Relaxed structures from a DFT study of the reaction Ru(Me-amd)2(CO)2* → Ru(CH3NC(CH3)NCH2)(Me-amd)(CO)2* + H* on Ru(0001) precovered with 13.2 Al per nm²

They can include metastable forms and reference structures, such as a clean host or a free molecule. Learned potentials proposed many of the starting structures, and made any amorphous part.

A slab (Al21Ru100), relaxed in rev-vdW-DF2 with the first 50 atoms held:
121
Lattice="13.5531 0 0 -6.7765 11.7373 0 0 0 30" pbc="T T F"
Ru 0 1.565 6
Ru 2.711 1.565 6
Ru 5.421 1.565 6
Ru 8.132 1.565 6
Ru 10.842 1.565 6
Ru -1.355 3.912 6
Ru 1.355 3.912 6
Ru 4.066 3.912 6
Ru 6.777 3.912 6
Ru 9.487 3.912 6
Ru -2.711 6.26 6
Ru 0 6.26 6
Ru 2.711 6.26 6
Ru 5.421 6.26 6
Ru 8.132 6.26 6
Ru -4.066 8.607 6
Ru -1.355 8.607 6
Ru 1.355 8.607 6
Ru 4.066 8.607 6
Ru 6.776 8.607 6
Ru -5.421 10.955 6
Ru -2.711 10.955 6
Ru 0 10.955 6
Ru 2.711 10.955 6
Ru 5.421 10.955 6
Ru 1.355 0.782 8.138
Ru 4.066 0.782 8.138
Ru 6.777 0.782 8.138
Ru 9.487 0.782 8.138
Ru 12.198 0.782 8.138
Ru 0 3.13 8.138
Ru 2.711 3.13 8.138
Ru 5.421 3.13 8.138
Ru 8.132 3.13 8.138
Ru 10.843 3.13 8.138
Ru -1.355 5.477 8.138
Ru 1.355 5.477 8.138
Ru 4.066 5.477 8.138
Ru 6.777 5.477 8.138
Ru 9.487 5.477 8.138
Ru -2.711 7.825 8.138
Ru 0 7.825 8.138
Ru 2.711 7.825 8.138
Ru 5.421 7.825 8.138
Ru 8.132 7.825 8.138
Ru -4.066 10.172 8.138
Ru -1.355 10.172 8.138
Ru 1.355 10.172 8.138
Ru 4.066 10.172 8.138
Ru 6.777 10.172 8.138
Ru 5.425 1.561 10.247
Ru 8.132 1.561 10.24
Ru 10.839 1.561 10.248
Ru -1.358 3.917 10.245
Ru 1.356 3.916 10.243
Ru 4.069 3.917 10.245
Ru 6.772 3.911 10.233
Ru 9.492 3.912 10.234
Ru -2.705 6.261 10.24
Ru 5.415 6.261 10.24
Ru -4.073 8.602 10.248
Ru -1.355 8.607 10.248
Ru 1.357 8.613 10.247
Ru 4.067 8.607 10.248
Ru 6.784 8.601 10.248
Ru -2.711 10.956 10.249
Ru 5.423 10.955 10.249
Ru 0 1.564 10.252
Ru 2.711 1.564 10.252
Ru -0.003 6.259 10.252
Ru 2.715 6.259 10.252
Ru 8.132 6.271 10.256
Ru -5.421 10.959 10.254
Ru 0 10.957 10.25
Ru 2.713 10.956 10.251
Ru 8.135 3.167 12.345
Ru 6.801 5.469 12.349
Ru 9.47 5.47 12.349
Ru 8.135 7.831 12.348
Ru 1.359 0.776 12.383
Ru 4.073 0.785 12.386
Ru 6.787 0.799 12.409
Ru 9.484 0.799 12.408
Ru 12.198 0.783 12.384
Ru -0.005 3.134 12.38
Ru 2.722 3.134 12.381
Ru 5.436 3.131 12.357
Ru 10.834 3.131 12.357
Ru -1.374 5.479 12.393
Ru 1.359 5.482 12.386
Ru 4.092 5.479 12.394
Ru -2.742 7.825 12.367
Ru -0.003 7.823 12.392
Ru 2.722 7.822 12.394
Ru 5.461 7.824 12.368
Ru -4.072 10.138 12.372
Ru 6.79 10.136 12.372
Ru -1.364 10.163 12.402
Ru 1.359 10.173 12.4
Ru 4.084 10.161 12.403
Al 8.133 4.734 14.448
Al 0.011 1.558 14.481
Al 2.698 1.559 14.482
Al 5.43 1.638 14.498
Al 10.832 1.638 14.495
Al 8.131 1.864 14.489
Al 1.355 3.916 14.481
Al -1.507 3.96 14.477
Al 4.22 3.959 14.479
Al -0.071 6.242 14.494
Al 2.782 6.241 14.494
Al -3.065 6.346 14.464
Al 5.776 6.345 14.462
Al -1.507 8.552 14.483
Al 1.355 8.595 14.489
Al 4.218 8.55 14.483
Al -5.421 10.72 14.462
Al -2.789 10.919 14.491
Al 5.5 10.92 14.489
Al -0.023 10.986 14.495
Al 2.733 10.985 14.492
